Simulation summary

We ran PET-OMat-S (machine-learned potential) on Al₂C₂V₃W in #156 and found that its lowest q = 0 optical phonon frequency ν_opt (minus sign if imaginary) is 84.54 cm^-1.
We ran DFT (PBEsol) on Cu₃S₃TeV in #160 and found that its lowest q = 0 optical phonon frequency ν_opt (minus sign if imaginary) is 81.26 cm^-1.
We ran r2SCAN meta-GGA on Ba₂BiO₆Os in #148 (+1.5% uniaxial strain along [1-100], other dimensions held) (remark: not the ground state) and found that its lowest q = 0 optical phonon frequency ν_opt (minus sign if imaginary) is 45.99 cm^-1.
When Y2S2BrI in Pmm2 is calculated with PET-OMat-S+D3(BJ) (machine-learned potential), the lowest q = 0 optical phonon frequency ν_opt (minus sign if imaginary) is 40.54 cm^-1.
We ran DFT (PBEsol) on InS in #58 and found that its lowest q = 0 optical phonon frequency ν_opt (minus sign if imaginary) is 40.77 cm^-1, its lattice thermal conductivity (κxx + κyy + κzz)/3 at 300 K is 4.247 W/(m·K) and its mean κ_lat of the monoisotopic crystal at T = 300 K is 4.255 W/(m·K).
We ran PET-MAD-S 1.6 (machine-learned potential) on thortveitite-type In₂O₇Si₂ (+2% uniaxial strain along [001], other dimensions held) and found that its lowest q = 0 optical phonon frequency ν_opt (minus sign if imaginary) is 106.5 cm^-1.
We ran DFT (PBEsol) on CdSeTe₂Zn₂ in #156 and found that its lowest q = 0 optical phonon frequency ν_opt (minus sign if imaginary) is 29.20 cm^-1, its lattice thermal conductivity (κxx + κyy + κzz)/3 at 300 K is 3.709 W/(m·K), its lattice contribution to the thermal conductivity normal to the c axis at 300 K is 3.883 W/(m·K) and its mean κ_lat of the monoisotopic crystal at T = 300 K is 3.777 W/(m·K).
When ZnGaAlSeS2Te in P1 is calculated with r2SCAN meta-GGA, the lowest q = 0 optical phonon frequency ν_opt (minus sign if imaginary) is 76.63 cm^-1, the average high-frequency dielectric constant is 6.145 and the n_avg (long-wavelength limit, mean over directions) is 2.479.
When Zr2TaMo3 in P2/m is calculated with DFT (PBEsol), the lowest q = 0 optical phonon frequency ν_opt (minus sign if imaginary) is 82.10 cm^-1, the electron-phonon coupling constant λ is 0.872 and the electronic MFP λe (T = 300 K) is 3.487 nm.
We ran HSE06 hybrid DFT on AuZr₄ in #139 and found that its lowest q = 0 optical phonon frequency ν_opt (minus sign if imaginary) is 71.98 cm^-1.
We ran r2SCAN meta-GGA on CoInPdSc in #216 and found that its lowest q = 0 optical phonon frequency ν_opt (minus sign if imaginary) is 139.5 cm^-1.
When Al₅N₃P₂ in #166 is calculated with r2SCAN meta-GGA, the lowest q = 0 optical phonon frequency ν_opt (minus sign if imaginary) is 120.0 cm^-1.